Computed values

At the PBEsol level, orthorhombic Co4Ir2Fe [Amm2] shows an enthalpy of formation of 0.0 eV/atom.
According to SOGGA11, monoclinic ordered Mo0.5W1.5S3 [Pm] has an enthalpy of formation of -0.6 eV/atom.
At the HSE06 level, tetragonal AlMoCrV3 [I4/mmm] shows an enthalpy of formation of 0.0 eV/atom.
At the HSE06 level, TaTiW2Mo2 [I4/mmm] shows an enthalpy of formation of -0.1 eV/atom.
Measurements on CoSe2 (phase not stated) find a formation enthalpy of -105.5 kJ/mol (298 K). According to LDA, CoSe2 [C2/m] (remark: doubtful: it includes the strain energy of another functional's geometry) has an enthalpy of formation of -0.4 eV/atom.
According to LDA, orthorhombic In7N2PAs4 [Imm2] (remark: doubtful: it includes the strain energy of another functional's geometry) has an enthalpy of formation of -0.1 eV/atom.
According to PET-OMat-S (machine-learned potential), BaSr3Rh4Co4Sn8 [I4mm] has an enthalpy of formation of -0.4 eV/atom.
At the r2SCAN level, tetragonal Ir2VNb4Zr [P-4m2] shows an enthalpy of formation of -0.5 eV/atom.